Simulation summary

When HfTiSr2O6 in I4/m, tetragonal is calculated with DFT (PBEsol), the ρ_calc is 6.551 g/cc, the average nearest-neighbor distance is 2.098 Å, the a is 5.601 Å, the unit-cell parameter c is 8.042 Å and the average Hf-site bond length (6 nearest neighbors) is 2.058 Å.
We ran DFT (PBEsol) on L12 PtFe3 (+2.4% equibiaxial strain in (001)) and found that its ρ_calc is 11.92 g/cc, its average nearest-neighbor distance is 2.589 Å, its shortest bond length from Fe to its first coordination sphere is 2.589 Å, its longest Fe bond length in the first coordination shell is 2.670 Å and its ε_zz (z normal to the (001) plane) is -3.888 %.